Calculated properties

r2SCAN+rVV10 gives a surface Al atom (bonded to 9 Al, and to Si of the adsorbate; 0.3 Å above the adsorbate-free surface's top heavy atom) beside intact adsorbed SiH2I2 on uncovered (111) face of aluminum (coverage 0.91 per nm²) a shortest Al–Al bond length of 2.84 Å, a length of the longest aluminum–aluminum bond of 3.01 Å and a r(Al_surf–Si_ads) of 2.52 Å.